Crystal  Space group  Case  Theory  Remark  Result
first transition state in the aqueous cleavage of the Si-H bond of SiH2(SiH3)-H (a cluster model of silicon) by F⁻ with NH4⁺  -  3 further explicit waters, etchant at 1 mol/L, its parts already together, associative path; at this point: Si-F forms  B3LYP-D4/C-PCM  -  length of the Si–H bond to the leaving group 1.526 Å; imaginary frequency (absolute value) 96 cm^-1; Si···F distance for the bond being formed 2.261 Å; forming bond–leaving group bond angle 178 deg
amorphous In-Ga-Zn oxide (In:Ga:Zn = 1:4:1)  -  Zn atom (neighbours O at 1.93, 1.94, 2.00 and 2.00 Å; nearest metal Ga at 3.00 Å), defect-free, quenched sample 4  HSE06 ΔSCF on r2SCAN geometries  not checked against measurements; a learned potential made the glass  Zn 2p XPS binding energy shift vs. the mean over Zn atoms in the defect-free film -0.30 eV
near-interfacial V_Si center in a SiO2-on-Si(111) stack  -  0.7 Å into the Si from interface 2, at a site bonded to 1 O + 3 Si  DFT-HSE06  one site in one model; one charge is only metastable; not converged with the cell's size; this method missed its lab check  +1/0 CTL with respect to the VBM of Si -0.06 eV; depth of the (+1/0) transition level below the Si conduction band edge 1.19 eV; trap energy E_T − E_V for the +1/0 transition, with respect to the a-SiO2 valence band 3.59 eV; E_C − E_t (+1/0, a-SiO2) 3.89 eV
beta-Ga2O3  C2/m  Ca-Li pair (Ca_Ga–Li_Ga), charge 0, spin 1/2, on the Ga site with 4 O at a mean 1.84 Å and the Ga site with 6 O at a mean 2.00 Å, about C1 symmetry, nucleus: Ga with 6 O at 1.92 to 2.18 Å, 2.18 Å from the atom with the most spin  r2SCAN on HSE06 geometries  -  e²qQ/h for ⁶⁹Ga 17.7 MHz; net unpaired spin inside the atomic Voronoi polyhedron -0.001 electrons
gaseous P(NH2)(OtBu)2  -  name: aminobis(tert-butoxy)phosphine  B2GP-PLYP-D3(BJ)//ωB97X-D3(BJ)  not checked against measurements  first vertical ionization energy 8.27 eV; adiabatic ionisation potential (AIP) 7.19 eV
substrate-free Hf0.5Zr0.5O2 film 2 cation layers thick, cut parallel to the (001) plane of the tetragonal P42/nmc crystal  -  indexed on a 3.6 × 3.6 × 5.2 Å cell, Hf and Zr in alternate planes, with 2 H2O taken up on each face per 26 Å² cell  PBEsol on r2SCAN+rVV10 geometries  the same calculation in r2SCAN+rVV10 missed its lab check; it may have no barrier to the lower form; the bare film was held to its symmetry; only metastable  ΔE per adsorbed H2O with respect to the clean film (negative when adsorption is favored) -1.112 eV
SiH2CH3 adsorbed on Si-terminated IrSi(011) (axes b < a < c) precovered with 8.9 CH3 per nm²  -  1.57 nm² cell  rev-vdW-DF2  this method missed its lab check on clean surfaces; the layer has a lower arrangement that the search missed  formation energy E_f with respect to gaseous CH4, SiH4 and H2 -0.30 eV; E_ads − E_ads(clean surface), positive if weaker 1.04 eV
C on Si's site with added H near the interface of nitrided SiO2 on 4H-SiC(11-20)  -  6.8 Å into the 4H-SiC from interface 1  DFT-r2SCAN  one site in one model; the passivant doesn't stay bonded at the defect; not checked against measurements  binding energy (positive if bound) relative to interstitial H 6.8 Å into the 4H-SiC, Fermi level at the VBM of 4H-SiC 1.54 eV; binding energy (bound if positive) versus interstitial H at a depth of 6.8 Å in 4H-SiC, Fermi energy at mid-gap of 4H-SiC 1.72 eV
SiO2/Si0.75Ge0.25(110) interface with the Si0.75Ge0.25 strained to Si  -  Si dangling bond (backed by three Si, a centre of the Pb family) near the interface, 0.9 Å into the Si0.75Ge0.25 from interface 1, total charge 0, reaction: Si-H → bare Si + H on a nearby anion  HISS  one path at one site in one model; the same calculation in HSE06 missed its lab check  forward energy barrier 2.30 eV; reverse reaction barrier 0.06 eV; reaction energy 2.24 eV
dissociation of adsorbed CH3CH2I into adsorbed CH3CHI and H on F-precovered Ru(0001) (11.8 F atoms per nm²)  -  1.02 nm² cell  r2SCAN+rVV10//rev-vdW-DF2  the same calculation in rev-vdW-DF2 missed its lab check on clean surfaces' barriers; the barrier may be far too high, as the path may not begin at the reactant's lowest pose  activation energy from the adsorbed reactant 1.62 eV; activation energy of the reverse reaction from the separately adsorbed products 0.14 eV; saddle-point energy with respect to the gaseous reactant 0.19 eV
substitutional Zn on an Hf site near the amorphous HfO2/amorphous InGa3Zn2O8 interface  -  1.3 Å into the amorphous HfO2 from interface 2, at a site bonded to 6 O  HISS  one site in one model; a metastable level in HSE06; the same calculation in HSE06 missed its lab check  trap energy E_T − E_V for the 0/-1 transition, with respect to the a-InGa3Zn2O8 valence band 1.63 eV
O2(ad) → 2 O(ad) on the MeCp-precovered Rh(111) surface, 1.9 MeCp per nm²  -  1.57 nm² cell  r2SCAN+rVV10//rev-vdW-DF2  not checked against measurements; the slab's lower magnetic state isn't used  reaction energy with each species adsorbed separately -2.64 eV